Se-Ga-Sb glass (24 at.% Ga and 12 at.% Sb, balance Se); r²SCAN+rVV10; mean coordination: 2.930
Se-Ga glass (9 at.% Ga, balance Se); r²SCAN+rVV10; mean coordination: 2.268
S-Sb glass (15 at.% Sb, balance S); r²SCAN+rVV10; mean coordination: 2.154; formation energy: -0.022 eV/atom
Te-Ge glass (39 at.% Ge, balance Te); r²SCAN+rVV10 (remark: a learned potential made the glass; the Young's modulus and mean bond length missed their lab checks); mean coordination: 2.823